First-principles data

r²SCAN run on GaZrO4 (space group P-1) finished: total magnetic moment per atom = 0.00 μ_B/atom
r²SCAN run on TiNbMn4 (space group P63mc) finished: total magnetic moment per atom = 0.00 μ_B/atom
r2SCAN+U run on MoAsO4 (space group Cc) finished: total magnetic moment per atom = 0.00 μ_B/atom
r2SCAN+U run on NaLi2MnAl3O7 (space group R3m) finished: total magnetic moment per atom = 0.00 μ_B/atom
r²SCAN run on CaMo4Au2 (space group Amm2) finished: total magnetic moment per atom = 0.00 μ_B/atom
r2SCAN+U run on BaCo2GeO6 (space group Cmcm) finished: total magnetic moment per atom = 0.00 μ_B/atom
r²SCAN run on MgScZrN3 (space group C2/m) finished: total magnetic moment per atom = 0.00 μ_B/atom
r²SCAN run on BaZrWN4 (space group C2/c) finished: total magnetic moment per atom = 0.00 μ_B/atom
r²SCAN run on ThZr3Pt4 (space group Pmma) finished: total magnetic moment per atom = 0.00 μ_B/atom
r2SCAN+rVV10 run on AuP (space group Imma) finished: total magnetic moment per atom = 0.00 μ_B/atom
GGA-PBEsol run on SrLaFeTiSiN3 (space group P4/nmm) (remark: the magnetic order is undecided) finished: total magnetic moment per atom = 0.12 μ_B/atom
r²SCAN run on Sn2Ge (space group P42/ncm) finished: total magnetic moment per atom = 0.00 μ_B/atom
GGA-PBEsol run on Y4Sc5Zr2Rh9B16 (space group P6/mmm) finished: total magnetic moment per atom = 0.00 μ_B/atom
r2SCAN+rVV10 run on MnIrGe (space group Pnma) finished: total magnetic moment per atom = 1.33 μ_B/atom
r²SCAN run on LiAg2VO4 (space group Pna21) finished: total magnetic moment per atom = 0.00 μ_B/atom
r2SCAN+rVV10 run on CuCoAuSe3 (space group P4/nmm) finished: total magnetic moment per atom = 0.00 μ_B/atom
r2SCAN+rVV10 run on CrZrSe3F (space group P21/m) (remark: the magnetic order is undecided) finished: total magnetic moment per atom = 0.50 μ_B/atom
r²SCAN run on YScFe2CoIr (space group Cm) finished: total magnetic moment per atom = 0.99 μ_B/atom
r2SCAN+U run on MnFeSc2O6 (space group P321) (remark: the magnetic order is undecided) finished: total magnetic moment per atom = 0.30 μ_B/atom
r²SCAN run on Ga7C (space group C2/m) finished: total magnetic moment per atom = 0.00 μ_B/atom
r2SCAN+rVV10 run on AlO(NO3) (space group P21/c) finished: total magnetic moment per atom = 0.00 μ_B/atom
r2SCAN+U run on Cu3NiO6 (space group P21) finished: total magnetic moment per atom = 0.10 μ_B/atom
r2SCAN+D4 run on TaNbW2S8 (space group Pmm2) finished: total magnetic moment per atom = 0.00 μ_B/atom
r2SCAN+rVV10 run on Mn3CoSb5 (space group Cmc21) finished: total magnetic moment per atom = 1.13 μ_B/atom
r2SCAN+U run on PbFe4TeO9 (space group Pmc21) finished: total magnetic moment per atom = 0.00 μ_B/atom
r²SCAN run on AuIrO4 (space group P42/m) (remark: the magnetic order is undecided) finished: total magnetic moment per atom = 0.15 μ_B/atom
r²SCAN run on Fe2GeAs3 (space group P21) (remark: the magnetic order is undecided) finished: total magnetic moment per atom = 0.17 μ_B/atom
r²SCAN run on ZrTi2 (space group P6/mmm) finished: total magnetic moment per atom = 0.00 μ_B/atom
r²SCAN run on MoFe3Al8 (space group P4/mmm) finished: total magnetic moment per atom = 0.00 μ_B/atom
r²SCAN run on Nb8Fe15Ru (space group R-3m) finished: total magnetic moment per atom = 1.45 μ_B/atom
r2SCAN+U run on Ni3SiO5 (space group Pnma) finished: total magnetic moment per atom = 0.00 μ_B/atom
r2SCAN+rVV10 run on Pt2SnVSe6 (space group Pmn21) (remark: the magnetic order is undecided) finished: total magnetic moment per atom = 0.13 μ_B/atom